First-principles data

silanol-terminated SiO2 (α-cristobalite, (101) face) with 4.9 single ≡Si–OH sites per nm², O atom (in C4H11O3Si; bonded to C and Si; accepting an H bond from O) of the adsorbed product of the step O-Si(OEt)3* + H2O → O-Si(OH)(OEt)2* + EtOH (earlier: Si(OEt)4 binds at O-H and loses OEt as EtOH), coverage 0.61 per nm² | r²SCAN on r²SCAN+rVV10 geometries (remark: the product may have lower forms) | ground-state partial charge on O from Bader analysis: -1.39 e | Bader charge on O in the core-hole state, including the charge of the hole: -0.79 e | number of electrons gained by the adsorbate on core-hole formation from Bader analysis, which overestimates the charge transfer: 0.10
Si(100)-(2×1):Cl with Cl–Si–Si–Cl dimers, O atom (bonded to Ru; one of 2 alike) of intact adsorbed RuO4, coverage 0.85 per nm² | r²SCAN on r²SCAN+rVV10 geometries (remark: at best metastable, as a reacted form is lower; a bond of the surface opens) | ground-state partial charge on O from Bader analysis: -0.58 e
(2×2)-O_hcp/Ru(0001) at θ_O = 0.25, O atom (bonded to C) of intact adsorbed CO2, coverage 0.99 per nm² | r²SCAN on r²SCAN+rVV10 geometries | ground-state partial charge on O from Bader analysis: -1.09 e | Bader charge on O in the core-hole state, including the charge of the hole: -0.68 e | number of electrons gained by the adsorbate on core-hole formation from Bader analysis, which overestimates the charge transfer: 0.56
m-HfO2(010) between two W(110) contacts (5.6 extra O/nm²), O atom (bonded to 2 Hf at 2.09 to 2.21 Å and 2 W at 2.17 to 2.23 Å; 1.8 Å into the monoclinic HfO2(010) from the electrode's outer plane) in a stack | r2SCAN meta-GGA (remark: one small model of the interface) | Bader partial charge q of oxygen (ground state): -1.32 e | increase in electron population on the core-hole atom from states within about 1 eV of the Fermi energy: -0.02
amorphous HfO2 with 6.7 OH per nm², surface O atom (bonded to 2 Hf; accepting an H bond from N; 1.4 Å below the adsorbate-free surface's top heavy atom) beside reacted Hf(NMe2)4 (turned into C8H25HfN4 (with H from the slab, on Hf and O)), coverage 0.84 per nm² | r²SCAN on r²SCAN+rVV10 geometries (remark: one small patch, and a learned potential made the glass; other products may be lower) | ground-state partial charge on O from Bader analysis: -1.27 e | Bader charge on O in the core-hole state, including the charge of the hole: -0.76 e
TiN(111), with a full layer of O in the places of the next N, and H on one O in three, O atom (bonded to C and Hf; accepting an H bond from O; one of 4 alike) of intact adsorbed Hf(OMe)4, coverage 1.08 per nm² | r²SCAN on r²SCAN+rVV10 geometries (remark: an idealized termination) | ground-state partial charge on O from Bader analysis: -1.23 e | range of initial-state O 1s core-level shifts among like atoms (max − min): 0.28 eV
indium gallium zinc oxide (InGaZnO4) in P2/m, Ga on the Zn site complexed with an O interstitial, Ga and Zn ordered in rows, charge -1, on the O site with 2 Ga at 1.89 to 1.90 Å and 2 Zn at 1.99 to 2.34 Å | r2SCAN meta-GGA | q_Bader(O) for one atom 3.7 Å from the defect center: -1.30 e | q_Bader(O) for one atom 5.7 Å from the defect center: -1.32 e
alpha-Al2O3 in R-3c, C on Al's site next to C on Al's site, charge -2 | r2SCAN meta-GGA (remark: leaves out electrons in basins with no nucleus) | mean Bader charge per atom for 2 O atoms lying 1.7 Å from the defect center: -1.45 e | mean Bader charge per atom for 2 O atoms lying 1.9 Å from the defect center: -1.43 e | mean Bader charge per atom for 2 O atoms lying 2.7 Å from the defect center: -1.64 e | mean Bader charge per atom for 2 Al atoms lying 2.8 Å from the defect center: 2.51 e | mean Bader charge per atom for 2 O atoms lying 3.0 Å from the defect center: -1.64 e | mean Bader charge per atom for 2 O atoms lying 3.2 Å from the defect center: -1.63 e